Calculated properties

- TmHf4Ni5 [Cmmm]: r²SCAN formation enthalpy -0.44 eV per atom
- UOSe [P4/nmm]: r2SCAN+rVV10 computed band gap E_g 0.00 eV
- PbOs2O6 [P-31m], transition: Néel: r2SCAN linear response, mean field T_N^MFA (linear response) 946 K
- Ta3IrB6 [Amm2]: GGA-PBE formation enthalpy -0.58 eV per atom
- Rb2Be2Si2O7 [Pnn2]: an optimally tuned hybrid with spin-orbit coupling computed band gap E_g 8.39 eV
- ordered ZrI0.5Br1.5 [Pmn2_1]: HSE computed E_g (direct) 0.95 eV
- K2Be2Ir2O9 [P-3m1]: r²SCAN D_calc 5.54 g/cc, E_compound − E_competing phases 146 meV/atom, atomization energy per atom 4.74 eV per atom
- L10 CoNi [P4/mmm]: GGA-PBE total magnetic moment per atom 1.20 μ_B/atom [observed: Co0.5Ni0.5 (alloy, Fm-3m): saturation moment per atom 1.14 μB]
- Sr2PdCu3 [P6/mmm]: r²SCAN computed band gap E_g 0.00 eV
- SrCu2Mn2S4 [P2/m]: r²SCAN total magnetic moment per atom 0.00 μ_B/atom
- CsCrCl3 (cesium chromium trichloride) [Cc]: r2SCAN+U+rVV10 total magnetic moment per atom 0.00 μ_B/atom
- BaCoSiO4 (barium cobalt orthosilicate) [Cc]: r2SCAN+U total magnetic moment per atom 0.00 μ_B/atom
- Cu2NiO3 [C2]: r²SCAN D_calc 6.74 g/cc, E_compound − E_competing phases 50 meV/atom, atomization energy per atom 4.35 eV per atom
- LiSnTeI [P3m1]: r2SCAN+rVV10 formation enthalpy -0.79 eV per atom
- Ba2EuNbO6 [Fm-3m]: GGA-PBE largest site-resolved magnetic moment 5.92 μB, net magnetization 0.44 T, Fermi-level spin polarization magnitude 100 %, energy gain of the FM state over the most stable alternative spin configuration 2 meV per magnetic atom
- TaTeBr3 [P2/c]: r2SCAN+D4 formation enthalpy -0.86 eV per atom
- K2Ni2Sn(CN)4 [Fmm2]: r²SCAN V/N 17.0 Å³ per atom
- La5Cu2O10 [I4/mmm]: GGA-PBE formation enthalpy -2.62 eV per atom
- Na2MgSiO4 [Pc]: DD-r2SCANH difference between the lowest direct and fundamental band gaps (E_dir − E_g) in DD-r2SCANH 0.11 eV
- Cs2Na2SnSe4 [Ibam]: GGA-PBE formation enthalpy -1.01 eV per atom
- MnO (manganese(II) oxide) [P6_3/mmc]: PBE+U total magnetic moment per atom 0.00 μ_B/atom
- NaNiF4 [I4/mcm]: r2SCAN+U (remark: the magnetic order is undecided) total magnetic moment per atom 0.17 μ_B/atom
- Li2CaMgN2 [P2_1/m]: the RPA on formation and cohesion (on PBEsol's orbitals) E_f (RPA) -0.68 eV per atom, RPA cohesive energy 3.26 eV per atom
- SrCoN [P4_2/mmc]: r2SCAN linear response, Monte Carlo AFM transition temperature T_N from linear-response J_ij 579 K